Calculated properties

breaking of the Si-O bond in a cluster model of SiO₂, Si(OH)₂F-OSiH₃, on reaction with OH⁻ in the aqueous phase, associative pathway, 2 additional explicit waters, etchant concentration 1 mol/L by PBE0-D3(BJ)/SMD//B3LYP-D4 (remark: this method missed its lab check) => ΔG‡ at 25 °C (maximum rise in G from the reactants or any prior minimum) 59.3 kJ mol⁻¹, log10 of the pseudo-first-order Eyring rate constant per bond in s⁻¹ at 25 °C and 1 mol/L etchant 2.4
interstitial H in amorphous In-Zn oxide (In:Zn = 1:5), mean over 3 sites with 3 Zn around the site by HSE06 hybrid DFT (remark: a learned potential made the glass; not checked against measurements; a larger cell would probably lower r2SCAN's barrier at most sites) => min. single-hop energy barrier for hydroxyl formation from H bound to metal, charge state -1 1.14 eV
hydroxyl-covered MgO(111) bearing 13.1 bridge-bonded OH per nm², surface Mg atom (bonded to 5 O; 1.1 Å below the adsorbate-free surface's top heavy atom; one of 3 alike) beside the adsorbed product of the step OH* + EtSH → SEt* + H2O, coverage 1.09 × 10¹⁴ cm⁻² by r²SCAN on r²SCAN+rVV10 geometries (remark: the product may have lower forms) => ground-state partial charge on Mg from Bader analysis 1.66 e, Bader charge of Mg with the core hole (hole charge included) 2.25 e, range (max − min) of Mg 2p3/2 shifts over like atoms in the initial-state approximation 0.14 eV
amorphous In-Ga-Zn oxide (In:Ga:Zn = 1:3:2), Zn atom (bonded to 4 O at 1.91 to 2.01 Å), defect-free, quenched sample 1 by r2SCAN meta-GGA (remark: such values missed their lab check; a learned potential made the glass) => ⁶⁷Zn NMR quadrupolar coupling parameter C_Q 22.2 MHz, EFG asymmetry parameter η 0.52
interstitial H in amorphous InGaZnO4 of low density (5.53 g/cm³), charge +1, as a hydroxyl whose O is bonded to Zn at 2.03 Å, Zn at 2.06 Å, In at 2.47 Å, with the next O 2.88 Å from H by r2SCAN meta-GGA (remark: a learned potential made the glass; this method's wavenumbers just missed their lab check) => O-H stretching frequency in the harmonic approximation 3730 1/cm, d(O–H) 0.968 Å, q_Bader(H) 0.57 e
amorphous Si₃N₄ surface with 4.3 NH₂ nm⁻² and 4.3 NH nm⁻², dimethylbis(methylcyclopentadienyl)hafnium adsorbed on a full inhibitor layer of acetylacetone (enol) (bound by Hacac + NH2* → C5H7O2* + NH3; 3.4 per nm²), 1.16 nm² supercell by r²SCAN+rVV10 (remark: not checked against measurements; one patch of a glass that a learned potential made; the slab has a lower form) => non-dissociative adsorption energy (negative if bound) -0.77 eV
Si₂H₆* + Br* → SiH₃SiH₂* + HBr* on Si-terminated tetragonal WSi₂(112) by RPBE//rev-vdW-DF2 (remark: not checked against measurements) => energy of reaction with all species adsorbed separately 0.63 eV
HfO2 (space group Pca21), interstitial Li, in the lowest form on its migration path by DFT (PBEsol) (remark: not checked against measurements) => relaxation volume for q = +1, E_F at the VBM 4.4 Å^3, relaxation volume of the defect with charge +1, electron chemical potential at the CBM 6.2 Å^3
sinoite (Si₂ON₂), rhodium-for-silicon substitution by r2SCAN meta-GGA => Bader charge of the Rh atom in charge state +1 1.43 e, Bader charge of the Rh atom in charge state 0 1.30 e, Bader charge of the Rh atom in charge state -3 0.37 e, Bader charge of the Rh atom in charge state -4 -0.03 e
hydroxylated α-Al2O3(0001), with 15.3 bridging OH per nm², reaction O-H* + AlMe2(OiPr) → O-AlMe2* + iPrOH (first ligand exchange), 1.37 nm² supercell by r²SCAN+rVV10 => vacuum-aligned highest occupied eigenvalue of the initial slab -5.57 eV, slab ε_LUMO referenced to the vacuum level (before reaction) -0.60 eV, μ_z(TS) − μ_z(initial surface) per cell with z pointing out of the surface -0.38 e Å
gas-phase reaction Nb(N(CH3)2)5 → Nb(CH3NCH2)(N(CH3)2)3 + HN(CH3)2 by ωB97M-V//PBE0-D3(BJ) (remark: this method missed its lab check on main-group barriers) => activation enthalpy ΔH‡ at 298 K, one step 131.3 kJ mol⁻¹
Os₂LuSi₂ (space group I4/mmm) by r²SCAN+SOC + Boltzmann transport (remark: the same calculation in r2SCAN missed its lab check) => a-axis phonon-limited resistivity at 295 K 27.2 micro-ohm cm, c-axis phonon-limited resistivity at 295 K 22.1 micro-ohm cm, directionally averaged electron-phonon resistivity at 295 K 25.3 micro-ohm cm